Calculated properties

With r2SCAN, we obtain for CsBiF4 in No. 5 a mean distance from the Bi site to its 4 nearest neighbours of 2.238 Å.
Calculations on In6AlAs2Bi5 in No. 8 with r2SCAN yield a mean distance from the Bi site to its 4 nearest neighbours of 2.885 Å.
Calculations on Zn2Si2P3Bi in No. 5 with HSE06 yield a mean distance from the Bi site to its 4 nearest neighbours of 2.627 Å.
With HSE06+D3, we obtain for C2H9N4O4Bi in Cc a mean distance from the Bi site to its 4 nearest neighbours of 2.216 Å.